tetragonal Mg2MnIr5B2 (magnesium manganese iridium boride) (space group P4/mbm, #127), neutral boron-on-manganese antisite defect (B_Mn), simulation box of 40 atoms by DFT (r2SCAN) (remark: not the ground state) → DOS near E_F (about ±0.4 eV) 0.329 states/eV per atom, spin polarisation near the Fermi level 20.56 %, net μ_spin per cell 9.912 μ_B, highest spin moment of any atom 3.581 μ_B
triclinic intermetallic AgCu19 (space group P-1, #2), lithium on the copper site (Li_Cu) (site 9 of 10), 1 out of 38 by BLYP → DOS near E_F (about ±0.4 eV) 0.276 states/eV per atom
cubic intermetallic Rh3Sn (space group Pm-3m, #221), indium on the tin site (In_Sn), 1 out of 8 by hybrid DFT (HSE06) → DOS near E_F (about ±0.4 eV) 0.564 states/eV per atom
tetragonal intermetallic CrPt2Ni (space group I-4m2, #119), iron on the nickel site (Fe_Ni), 1 out of 8 by DFT-PBEsol → DOS near E_F (about ±0.4 eV) 1.144 states/eV per atom, spin polarisation near the Fermi level -1.61 %, net μ_spin per cell 3.369 μ_B, highest spin moment of any atom 2.684 μ_B
tetragonal intermetallic Pt5Ag (space group P4/mmm, #123) by DFT-PBEsol → DOS near E_F (about ±0.4 eV) 1.222 states/eV per atom
Sc2Pt2Ga (space group Immm), Si substituting for Ga, 1 in 6 by DFT (r2SCAN) → DOS near E_F (about ±0.4 eV) 0.621 states/eV per atom
CaZr2Pd9 (space group P4/mmm), Ta substituting for Zr, 1 in 4 by EV93 → DOS near E_F (about ±0.4 eV) 0.295 states/eV per atom
Y2PdCu3Ga4 (space group C222) by hybrid DFT (HSE06) → DOS near E_F (about ±0.4 eV) 0.410 states/eV per atom